The initial uptake of tetrakis(dimethylamido)molybdenum with no inhibitor on bare W(110) against amorphous Si₃N₄ having 4.3 NH₂ and 4.3 NH sites per nm² (precursor at 10 Pa) was studied in transition-state theory on optB88-vdW//r²SCAN+rVV10 (no better than guessing on published processes) (remark: r2SCAN+rVV10 missed its lab check on sticking probabilities; first steps on ideal surfaces, not a film's selectivity; one patch of a glass that a learned potential made; the reference surface relaxed to a lower form; the slab has a lower form; this approach missed its lab check on selectivity; uptake on W(110) may be too high), where its log10 of the ratio of the uptake rate on W(110) to that on Si₃N₄ at 150 °C equals 3.6, its log10 of the ratio of the uptake rate on W(110) to that on Si₃N₄ at 250 °C equals 4.2 and its log10 of the ratio of the uptake rate on W(110) to that on Si₃N₄ at 350 °C equals 4.6.